gaseous GaMe(SH), name: methyl(sulfanyl)gallium / CCSD(T)//ωB97X-D3(BJ) (remark: not checked against measurements) / ionization energy without geometry relaxation 7.62 eV / IE_ad 6.63 eV / vertical electron affinity (VEA) 1.24 eV / electron affinity E(optimized neutral) − E(optimized anion) 1.72 eV / vertical photodetachment energy of the anion 2.08 eV
gaseous Ga(iPr)2, name: diisopropylgallium / PBE0-D3(BJ)//ωB97X-D3(BJ) (remark: not checked against measurements) / ionization energy without geometry relaxation 6.55 eV / IE_ad 5.63 eV / vertical electron affinity (VEA) 0.62 eV / electron affinity E(optimized neutral) − E(optimized anion) 1.01 eV / vertical photodetachment energy of the anion 1.25 eV
gaseous WO2(NH2), name: amidodioxotungsten / B2GP-PLYP-D3(BJ)//ωB97X-D3(BJ) (remark: not checked against measurements) / ionization energy without geometry relaxation 9.02 eV / IE_ad 8.44 eV / vertical electron affinity (VEA) 1.63 eV / electron affinity E(optimized neutral) − E(optimized anion) 1.80 eV / vertical photodetachment energy of the anion 1.86 eV
gaseous c-C5F10, name: decafluorocyclopentane / ωB97M-V//ωB97X-D3(BJ) (remark: probably too low, as the hole spreads too widely) / ionization energy without geometry relaxation 12.69 eV
gaseous MoO2Cl(OEt), name: chloro(ethoxo)dioxomolybdenum / B2GP-PLYP-D3(BJ)//ωB97X-D3(BJ) (remark: not checked against measurements; spin-contaminated) / ionization energy without geometry relaxation 11.54 eV
gaseous Si(NEt2), name: (diethylamido)silicon / r2SCAN-D4//ωB97X-D3(BJ) (remark: not checked against measurements) / ionization energy without geometry relaxation 6.47 eV / IE_ad 6.19 eV
gaseous HfCl3(StBu), name: (tert-butanethiolato)trichlorohafnium / PBE0-D3(BJ)//ωB97X-D3(BJ) (remark: not checked against measurements) / ionization energy without geometry relaxation 9.19 eV / IE_ad 8.80 eV / vertical electron affinity (VEA) 0.80 eV / electron affinity E(optimized neutral) − E(optimized anion) 1.06 eV / vertical photodetachment energy of the anion 1.67 eV
gaseous AlMe2(CH2Ph), name: (benzyl)dimethylaluminium / r2SCAN-D4//ωB97X-D3(BJ) (remark: this method's mean absolute error is over its lab check's limit) / ionization energy without geometry relaxation 7.84 eV
gaseous VO2Cl, name: chlorodioxovanadium / CCSD(T)//ωB97X-D3(BJ) (remark: not checked against measurements; spin-contaminated) / ionization energy without geometry relaxation 11.86 eV / IE_ad 11.31 eV
gaseous MoOCl(NH2), name: amidochlorooxomolybdenum / PBE0-D3(BJ)//ωB97X-D3(BJ) (remark: not checked against measurements; a ground state's spin is unsure) / ionization energy without geometry relaxation 8.45 eV / IE_ad 8.06 eV / vertical electron affinity (VEA) 1.15 eV / electron affinity E(optimized neutral) − E(optimized anion) 1.37 eV
gaseous SiH3(NHtBu), name: (tert-butylamino)silane / CCSD(T)//ωB97X-D3(BJ) (remark: not checked against measurements) / ionization energy without geometry relaxation 8.89 eV / IE_ad 8.41 eV
gaseous FeF2, name: iron difluoride / B2GP-PLYP-D3(BJ)//ωB97X-D3(BJ) (remark: not checked against measurements) / ionization energy without geometry relaxation 11.13 eV / IE_ad 10.97 eV
gaseous SeF4, name: selenium tetrafluoride / CCSD(T)//ωB97X-D3(BJ) (remark: not checked against measurements) / ionization energy without geometry relaxation 13.20 eV / IE_ad 12.46 eV / vertical electron affinity (VEA) 0.44 eV / vertical photodetachment energy of the anion 4.37 eV
gaseous NiF(OH), name: fluoro(hydroxo)nickel / PBE0-D3(BJ)//ωB97X-D3(BJ) (remark: not checked against measurements) / ionization energy without geometry relaxation 10.98 eV / IE_ad 10.81 eV / vertical electron affinity (VEA) 1.61 eV / electron affinity E(optimized neutral) − E(optimized anion) 1.80 eV / vertical photodetachment energy of the anion 2.03 eV
gaseous AlMe(NH2)2, name: diamido(methyl)aluminium / ωB97M-V//ωB97X-D3(BJ) / ionization energy without geometry relaxation 9.24 eV
gaseous AlH(SiH3), name: hydrido(silyl)aluminium / B2GP-PLYP-D3(BJ)//ωB97X-D3(BJ) (remark: not checked against measurements) / ionization energy without geometry relaxation 7.38 eV / IE_ad 6.55 eV / vertical electron affinity (VEA) 0.88 eV / electron affinity E(optimized neutral) − E(optimized anion) 1.37 eV / vertical photodetachment energy of the anion 1.78 eV
gaseous Ti(NEt2), name: (diethylamido)titanium / ωB97M-V//ωB97X-D3(BJ) (remark: not checked against measurements; a ground state's spin is unsure; not a one-electron transition, so may not be a spectrum's first strong band) / ionization energy without geometry relaxation 5.63 eV
gaseous SiMe3(CH2Ph), name: (benzyl)trimethylsilane / PBE0-D3(BJ)//ωB97X-D3(BJ) (remark: not checked against measurements) / ionization energy without geometry relaxation 8.19 eV / IE_ad 7.78 eV
gaseous AlCl2(OH), name: dichloro(hydroxo)aluminium / CCSD(T)//ωB97X-D3(BJ) (remark: not checked against measurements) / ionization energy without geometry relaxation 12.08 eV / IE_ad 11.35 eV / electron affinity E(optimized neutral) − E(optimized anion) 0.90 eV / vertical photodetachment energy of the anion 2.22 eV
gaseous ReO3(NH2), name: amidotrioxorhenium / r2SCAN-D4//ωB97X-D3(BJ) (remark: not checked against measurements) / ionization energy without geometry relaxation 10.87 eV / IE_ad 10.71 eV / vertical electron affinity (VEA) 0.68 eV / electron affinity E(optimized neutral) − E(optimized anion) 1.26 eV / vertical photodetachment energy of the anion 1.87 eV
gaseous SiMe3(OH), name: hydroxytrimethylsilane / ωB97M-V//ωB97X-D3(BJ) (remark: not checked against measurements) / ionization energy without geometry relaxation 10.23 eV / IE_ad 9.35 eV
gaseous Al(NEtMe)2, name: bis(ethylmethylamido)aluminium / B2GP-PLYP-D3(BJ)//ωB97X-D3(BJ) (remark: not checked against measurements) / ionization energy without geometry relaxation 7.02 eV / IE_ad 5.68 eV / vertical electron affinity (VEA) 0.64 eV / electron affinity E(optimized neutral) − E(optimized anion) 1.09 eV / vertical photodetachment energy of the anion 1.44 eV
gaseous SnMe3F, name: fluorotrimethyltin / ωB97M-V//ωB97X-D3(BJ) (remark: not checked against measurements) / ionization energy without geometry relaxation 10.19 eV / IE_ad 9.23 eV
gaseous triaz, name: the neutral radical of the 1,3-diisopropyltriazenido ligand / B2GP-PLYP-D3(BJ)//ωB97X-D3(BJ) (remark: not checked against measurements) / ionization energy without geometry relaxation 7.96 eV / vertical electron affinity (VEA) 1.40 eV / vertical photodetachment energy of the anion 2.46 eV
gaseous BMeI2, name: diiodo(methyl)borane / PBE0-D3(BJ)//ωB97X-D3(BJ) / ionization energy without geometry relaxation 9.05 eV
gaseous ZrH2F2, name: difluorodihydridozirconium / B2GP-PLYP-D3(BJ)//ωB97X-D3(BJ) (remark: not checked against measurements) / ionization energy without geometry relaxation 11.27 eV / adiabatic ionization energy (AIE) including structural rearrangement of the cation 8.60 eV / vertical electron affinity (VEA) 0.38 eV / electron affinity E(optimized neutral) − E(optimized anion) 0.73 eV / vertical photodetachment energy of the anion 1.08 eV
gaseous WO(OMe)2, name: dimethoxooxotungsten / PBE0-D3(BJ)//ωB97X-D3(BJ) (remark: not checked against measurements) / ionization energy without geometry relaxation 7.28 eV / IE_ad 7.12 eV / electron affinity E(optimized neutral) − E(optimized anion) 0.51 eV / vertical photodetachment energy of the anion 1.12 eV
gaseous AlMe2(Me-amd), name: (N,N'-dimethylacetamidinato)dimethylaluminium / PBE0-D3(BJ)//ωB97X-D3(BJ) (remark: not checked against measurements) / ionization energy without geometry relaxation 7.88 eV / IE_ad 7.56 eV
gaseous PO2Br, name: bromodioxophosphorus / ωB97M-V//ωB97X-D3(BJ) (remark: not checked against measurements) / ionization energy without geometry relaxation 11.98 eV / IE_ad 11.77 eV / vertical electron affinity (VEA) 0.79 eV / electron affinity E(optimized neutral) − E(optimized anion) 2.24 eV / vertical photodetachment energy of the anion 3.52 eV
gaseous ZnH(NMe2), name: (dimethylamido)hydridozinc / B2GP-PLYP-D3(BJ)//ωB97X-D3(BJ) (remark: not checked against measurements) / ionization energy without geometry relaxation 7.74 eV / IE_ad 7.56 eV
gaseous GaBr2, name: gallium dibromide / B2GP-PLYP-D3(BJ)//ωB97X-D3(BJ) (remark: not checked against measurements) / ionization energy without geometry relaxation 8.81 eV / IE_ad 7.78 eV / vertical electron affinity (VEA) 2.41 eV / electron affinity E(optimized neutral) − E(optimized anion) 3.07 eV / vertical photodetachment energy of the anion 3.59 eV
gaseous B(allyl)Cl2, name: (allyl)dichloroborane / r2SCAN-D4//ωB97X-D3(BJ) (remark: not checked against measurements) / ionization energy without geometry relaxation 9.44 eV / IE_ad 9.00 eV / electron affinity E(optimized neutral) − E(optimized anion) 0.53 eV / vertical photodetachment energy of the anion 2.70 eV